Relaxed structures from a DFT study of these cases, among others:
- the reaction 1/2 N2(g) → N(surface) on initially bare Mo(100), after adsorbing 1.3 N per nm²
- the reaction N(g) → N(surface) on initially bare Mo(100), after adsorbing 1.3 N per nm²
- the reaction NH3(g) → N(surface) + 3/2 H2(g) on initially bare Mo(100), after adsorbing 1.3 N per nm²
- the removal of one surface atom as Mo(g) on initially bare Mo(100), after adsorbing 1.3 N per nm²
- the removal of one surface atom as Mo(g) on bare Mo(100)
- the reaction 1/2 N2(g) → N(surface) on initially bare Mo(100), after adsorbing 2.5 N per nm²
- the reaction N(g) → N(surface) on initially bare Mo(100), after adsorbing 2.5 N per nm²
- the reaction NH3(g) → N(surface) + 3/2 H2(g) on initially bare Mo(100), after adsorbing 2.5 N per nm²

They can include metastable forms and reference structures, such as a clean host or a free molecule. Learned potentials proposed many of the starting structures, and made any amorphous part.

The surface at one coverage (Mo56N, net moment 7.7 μB), relaxed in r2SCAN+rVV10 with the first 16 atoms held:
57
Lattice="8.8926 0 0 0 8.8926 0 0 0 29" pbc="T T F"
Mo 2.223 0 2
Mo 6.67 0 2
Mo 0 2.223 2
Mo 4.446 2.223 2
Mo 2.223 4.446 2
Mo 6.67 4.446 2
Mo 0 6.67 2
Mo 4.446 6.67 2
Mo 0 0 3.572
Mo 4.446 0 3.572
Mo 2.223 2.223 3.572
Mo 6.67 2.223 3.572
Mo 0 4.446 3.572
Mo 4.446 4.446 3.572
Mo 2.223 6.67 3.572
Mo 6.67 6.67 3.572
Mo 2.227 0 5.116
Mo 6.666 0 5.116
Mo 0 2.22 5.117
Mo 4.446 2.22 5.116
Mo 2.226 4.446 5.117
Mo 6.666 4.446 5.117
Mo 0 6.673 5.117
Mo 4.446 6.673 5.116
Mo 0 0 6.702
Mo 4.447 0 6.732
Mo 2.227 2.219 6.713
Mo 6.665 2.219 6.713
Mo 0 4.446 6.691
Mo 4.446 4.446 6.702
Mo 2.227 6.673 6.713
Mo 6.665 6.673 6.713
Mo 2.239 0 8.261
Mo 6.655 0 8.263
Mo 0 2.195 8.255
Mo 4.446 2.208 8.261
Mo 2.251 4.446 8.255
Mo 6.641 4.446 8.255
Mo 0 6.698 8.255
Mo 4.446 6.684 8.262
Mo 0 4.446 9.714
Mo 0.002 0 9.866
Mo 4.446 0 9.947
Mo 2.233 2.212 9.892
Mo 6.659 2.212 9.892
Mo 4.446 4.445 9.866
Mo 2.234 6.68 9.892
Mo 6.66 6.68 9.89
Mo 2.112 0.004 11.267
Mo 6.806 0.003 11.273
Mo 4.441 2.336 11.268
Mo 8.885 2.377 11.309
Mo 2.068 4.454 11.309
Mo 6.824 4.453 11.309
Mo 4.442 6.535 11.272
Mo 8.885 6.514 11.309
N 0 4.445 11.874

The surface at one coverage (Mo56N2, net moment 7.4 μB), relaxed in r2SCAN+rVV10 with the first 16 atoms held:
58
Lattice="8.8926 0 0 0 8.8926 0 0 0 29" pbc="T T F"
Mo 2.223 0 2
Mo 6.67 0 2
Mo 0 2.223 2
Mo 4.446 2.223 2
Mo 2.223 4.446 2
Mo 6.67 4.446 2
Mo 0 6.67 2
Mo 4.446 6.67 2
Mo 0 0 3.572
Mo 4.446 0 3.572
Mo 2.223 2.223 3.572
Mo 6.67 2.223 3.572
Mo 0 4.446 3.572
Mo 4.446 4.446 3.572
Mo 2.223 6.67 3.572
Mo 6.67 6.67 3.572
Mo 0 2.223 5.119
Mo 4.446 2.223 5.119
Mo 2.223 4.451 5.117
Mo 6.67 4.451 5.117
Mo 0 6.67 5.113
Mo 4.446 6.67 5.113
Mo 2.223 8.888 5.117
Mo 6.67 8.888 5.117
Mo 2.223 2.223 6.689
Mo 6.669 2.223 6.689
Mo 0 4.452 6.722
Mo 4.446 4.452 6.722
Mo 2.223 6.67 6.718
Mo 6.669 6.67 6.718
Mo 0 8.887 6.722
Mo 4.446 8.887 6.722
Mo 0 2.223 8.26
Mo 4.446 2.223 8.26
Mo 2.223 4.489 8.266
Mo 6.669 4.489 8.266
Mo 0 6.669 8.265
Mo 4.446 6.669 8.265
Mo 2.223 8.85 8.266
Mo 6.669 8.85 8.266
Mo 2.223 2.223 9.731
Mo 6.67 2.223 9.731
Mo 0 4.452 9.909
Mo 4.446 4.451 9.909
Mo 2.223 6.67 9.926
Mo 6.669 6.67 9.926
Mo 0 8.887 9.909
Mo 4.446 8.887 9.909
Mo 2.221 0.188 11.325
Mo 6.667 0.188 11.325
Mo 2.221 4.259 11.325
Mo 6.667 4.259 11.325
Mo 0.006 6.671 11.272
Mo 4.452 6.67 11.272
Mo 4.446 2.224 11.39
Mo 8.892 2.224 11.39
N 2.223 2.224 11.858
N 6.67 2.224 11.858

The surface at one coverage (Mo56N4, net moment 7.8 μB), relaxed in r2SCAN+rVV10 with the first 16 atoms held:
60
Lattice="8.8926 0 0 0 8.8926 0 0 0 29" pbc="T T F"
Mo 2.223 0 2
Mo 6.67 0 2
Mo 0 2.223 2
Mo 4.446 2.223 2
Mo 2.223 4.446 2
Mo 6.67 4.446 2
Mo 0 6.67 2
Mo 4.446 6.67 2
Mo 0 0 3.572
Mo 4.446 0 3.572
Mo 2.223 2.223 3.572
Mo 6.67 2.223 3.572
Mo 0 4.446 3.572
Mo 4.446 4.446 3.572
Mo 2.223 6.67 3.572
Mo 6.67 6.67 3.572
Mo 6.67 0.003 5.113
Mo 0.003 2.223 5.113
Mo 4.443 2.223 5.113
Mo 2.223 4.45 5.113
Mo 6.67 4.443 5.113
Mo 4.45 6.67 5.113
Mo 8.889 6.67 5.113
Mo 2.223 8.889 5.113
Mo 0 0 6.731
Mo 4.446 0 6.731
Mo 2.223 2.223 6.696
Mo 6.669 2.223 6.696
Mo 0 4.446 6.731
Mo 4.446 4.446 6.731
Mo 2.223 6.669 6.696
Mo 6.669 6.67 6.696
Mo 2.223 0.014 8.266
Mo 4.46 2.223 8.266
Mo 8.879 2.223 8.266
Mo 2.223 4.432 8.266
Mo 6.669 4.46 8.266
Mo 0.014 6.67 8.266
Mo 4.432 6.67 8.266
Mo 6.669 8.879 8.266
Mo 2.223 2.224 9.772
Mo 6.67 2.223 9.772
Mo 2.224 6.67 9.772
Mo 6.67 6.67 9.772
Mo 0 0 9.932
Mo 4.446 0 9.932
Mo 0 4.446 9.932
Mo 4.446 4.446 9.932
Mo 6.668 0.137 11.42
Mo 0.137 2.224 11.42
Mo 4.309 2.224 11.42
Mo 6.669 4.309 11.42
Mo 2.222 4.583 11.42
Mo 4.584 6.67 11.42
Mo 8.755 6.67 11.42
Mo 2.223 8.756 11.42
N 2.224 2.221 11.845
N 6.671 2.222 11.845
N 2.225 6.669 11.845
N 6.67 6.668 11.846

The surface at one coverage (Mo56N6, net moment 7.4 μB), relaxed in r2SCAN+rVV10 with the first 16 atoms held:
62
Lattice="8.8926 0 0 0 8.8926 0 0 0 29" pbc="T T F"
Mo 2.223 0 2
Mo 6.67 0 2
Mo 0 2.223 2
Mo 4.446 2.223 2
Mo 2.223 4.446 2
Mo 6.67 4.446 2
Mo 0 6.67 2
Mo 4.446 6.67 2
Mo 0 0 3.572
Mo 4.446 0 3.572
Mo 2.223 2.223 3.572
Mo 6.67 2.223 3.572
Mo 0 4.446 3.572
Mo 4.446 4.446 3.572
Mo 2.223 6.67 3.572
Mo 6.67 6.67 3.572
Mo 6.669 0.003 5.127
Mo 0.007 2.222 5.126
Mo 4.443 2.218 5.126
Mo 2.227 4.448 5.124
Mo 6.665 4.438 5.121
Mo 4.45 6.669 5.124
Mo 8.888 6.664 5.125
Mo 2.223 8.884 5.131
Mo 4.442 0.002 6.721
Mo 8.891 0.007 6.708
Mo 2.227 2.222 6.703
Mo 6.662 2.222 6.696
Mo 0.004 4.449 6.701
Mo 4.447 4.449 6.711
Mo 2.23 6.677 6.702
Mo 6.663 6.677 6.693
Mo 2.251 0.016 8.297
Mo 4.471 2.22 8.279
Mo 8.881 2.204 8.278
Mo 2.243 4.418 8.278
Mo 6.659 4.46 8.259
Mo 0.006 6.673 8.263
Mo 4.422 6.671 8.278
Mo 6.641 8.873 8.281
Mo 8.863 0.034 9.832
Mo 2.218 2.229 9.805
Mo 6.677 2.233 9.79
Mo 8.891 4.457 9.804
Mo 2.208 6.665 9.802
Mo 6.695 6.688 9.773
Mo 4.476 4.451 9.885
Mo 4.423 8.891 9.928
Mo 4.389 2.309 11.446
Mo 4.607 6.665 11.436
Mo 6.74 0.125 11.477
Mo 6.663 4.255 11.453
Mo 2.197 4.568 11.487
Mo 8.703 6.54 11.479
Mo 1.937 8.501 11.546
Mo 0.311 2.389 11.565
N 0.051 0.379 11.905
N 6.483 2.233 11.88
N 2.358 2.418 11.891
N 0.038 4.523 11.902
N 2.537 6.608 11.912
N 6.653 6.789 11.864

The surface at one coverage (Mo56N8, net moment 8.4 μB), relaxed in r2SCAN+rVV10 with the first 16 atoms held:
64
Lattice="8.8926 0 0 0 8.8926 0 0 0 29" pbc="T T F"
Mo 2.223 0 2
Mo 6.67 0 2
Mo 0 2.223 2
Mo 4.446 2.223 2
Mo 2.223 4.446 2
Mo 6.67 4.446 2
Mo 0 6.67 2
Mo 4.446 6.67 2
Mo 0 0 3.572
Mo 4.446 0 3.572
Mo 2.223 2.223 3.572
Mo 6.67 2.223 3.572
Mo 0 4.446 3.572
Mo 4.446 4.446 3.572
Mo 2.223 6.67 3.572
Mo 6.67 6.67 3.572
Mo 2.224 0.001 5.136
Mo 6.67 0.001 5.136
Mo 0 2.223 5.136
Mo 4.446 2.223 5.136
Mo 2.224 4.448 5.136
Mo 6.671 4.447 5.136
Mo 0 6.67 5.136
Mo 4.447 6.67 5.136
Mo 4.443 0.001 6.698
Mo 8.89 0.001 6.699
Mo 2.224 2.22 6.699
Mo 6.67 2.22 6.698
Mo 4.444 4.448 6.7
Mo 8.889 4.447 6.698
Mo 2.224 6.666 6.698
Mo 6.671 6.667 6.699
Mo 2.223 0 8.29
Mo 6.67 0 8.29
Mo 0.002 2.225 8.29
Mo 4.448 2.225 8.29
Mo 2.223 4.446 8.29
Mo 6.67 4.447 8.29
Mo 0.002 6.671 8.289
Mo 4.448 6.671 8.289
Mo 2.215 2.226 9.809
Mo 6.663 2.225 9.808
Mo 0.002 4.439 9.808
Mo 4.449 4.438 9.809
Mo 2.216 6.671 9.807
Mo 6.661 6.672 9.809
Mo 0.002 8.884 9.809
Mo 4.448 8.886 9.808
Mo 2.375 0.154 11.591
Mo 6.824 0.151 11.591
Mo 4.317 2.094 11.594
Mo 8.763 2.093 11.594
Mo 2.377 4.598 11.591
Mo 6.821 4.601 11.591
Mo 4.317 6.539 11.594
Mo 8.763 6.54 11.594
N 2.132 2.266 11.836
N 6.579 2.264 11.834
N 0.041 4.355 11.834
N 4.489 4.354 11.836
N 2.132 6.71 11.834
N 6.578 6.712 11.836
N 0.043 8.801 11.836
N 4.487 8.801 11.834

The surface at one coverage (Mo56N12, net moment 7.9 μB), relaxed in r2SCAN+rVV10 with the first 16 atoms held:
68
Lattice="8.8926 0 0 0 8.8926 0 0 0 29" pbc="T T F"
Mo 2.223 0 2
Mo 6.67 0 2
Mo 0 2.223 2
Mo 4.446 2.223 2
Mo 2.223 4.446 2
Mo 6.67 4.446 2
Mo 0 6.67 2
Mo 4.446 6.67 2
Mo 0 0 3.572
Mo 4.446 0 3.572
Mo 2.223 2.223 3.572
Mo 6.67 2.223 3.572
Mo 0 4.446 3.572
Mo 4.446 4.446 3.572
Mo 2.223 6.67 3.572
Mo 6.67 6.67 3.572
Mo 2.227 0.002 5.135
Mo 6.67 0.007 5.149
Mo 0.001 2.22 5.146
Mo 4.446 2.219 5.142
Mo 2.224 4.443 5.093
Mo 6.678 4.445 5.115
Mo 4.455 6.673 5.109
Mo 8.891 6.672 5.1
Mo 4.441 0.005 6.72
Mo 8.883 0.004 6.706
Mo 2.215 2.208 6.724
Mo 6.664 2.217 6.727
Mo 4.455 4.434 6.699
Mo 8.888 4.437 6.699
Mo 2.226 6.68 6.696
Mo 6.662 6.686 6.695
Mo 2.265 4.449 8.124
Mo 6.659 4.484 8.205
Mo 0.039 6.649 8.156
Mo 4.442 6.66 8.205
Mo 6.674 0.022 8.345
Mo 4.44 2.214 8.338
Mo 2.224 8.892 8.322
Mo 8.86 2.228 8.356
Mo 2.168 2.186 9.885
Mo 6.561 2.375 9.897
Mo 6.744 6.731 9.875
Mo 0.041 8.848 9.881
Mo 4.42 8.809 9.923
Mo 4.313 4.367 10.044
Mo 2.191 6.7 9.999
Mo 0.06 4.392 10.075
N 2.089 4.376 10.152
N 6.365 4.482 10.27
N 0.045 6.644 10.254
N 4.531 6.587 10.289
Mo 6.698 0.262 11.537
Mo 2.418 0.042 11.733
Mo 4.202 2.085 11.726
Mo 8.889 2.202 11.714
N 8.887 0.125 11.936
N 2.086 1.985 11.937
N 6.473 2.289 12.038
Mo 2.229 4.922 12.046
N 4.451 8.807 12.046
N 3.975 4.09 12.128
Mo 7.165 4.209 12.087
N 2.218 6.791 12.115
Mo 5.469 7.005 12.083
Mo 8.058 7.097 12.084
N 0.319 4.179 12.23
N 6.869 5.877 13.081
